Zn-for-Cu substitution at the (211) twin boundary in θ-CuAl2, solute coverage of 2.71 nm⁻² by DFT (r2SCAN) (remark: may include another fault beside the boundary) => smallest distance between an zinc atom and any copper atom 2.37 Å, smallest distance between an zinc atom and any aluminum atom 2.61 Å, net Bader charge of the Zn solute atom -0.77 e, segregation-induced normal expansion of the grain boundary, relative to the undecorated boundary 0.05 Å